First-principles data

Calculations on ScInZn2Rh2O8 (C2/m) with AM05 (remark: doubtful: it includes the strain energy of another functional's geometry) yield a mixing enthalpy with respect to Imma ScZnRhO$_4$ and Imma InZnRhO$_4$ of 3.611 meV per atom.